Crystal	Symmetry	Functional	Heat of formation [eV atom⁻¹]
SnZrMg₂	P4/mmm	DFT (r2SCAN)	-0.31
PtEuSbO₆	P3̄1c	DFT (r2SCAN)	-1.77
RuCrNb₆	I4/mmm	DFT (r2SCAN)	-0.07
Zn₂RbCs₃F₉	P3̄m1	DFT (r2SCAN)	-2.66
Ba8Bi5Se	I-4	r2SCAN+rVV10	-1.35
CsSeO₂Cl	P2₁/m	DFT (r2SCAN)	-1.32
Tl-2212 (Cu₂CaBa₂Tl₂O₈)	-	r2SCAN+U	-1.77
Ir₄Sr₂GeAs₃	P4̄m2	DFT (r2SCAN)	-0.66
Pt₄Ru	R3̄m	DFT (r2SCAN)	0.01
CIF₃	Cmce	r2SCAN+rVV10	-1.33
SnAl₃Ti₁₂	Pmmm	DFT (r2SCAN)	-0.25
Cu₂CaP₂	P4/nmm	DFT (r2SCAN)	-0.63
Nb9Ni4Si	I4/mcm	DFT (r2SCAN)	-0.27
Ta₂CuO₆	Pmmm	DFT (r2SCAN)	-2.57
PuLa₂Sr₃N₆	C2/m	DFT (r2SCAN)	-1.21
AlAuSc₂	P4/mmm	DFT (r2SCAN)	-0.65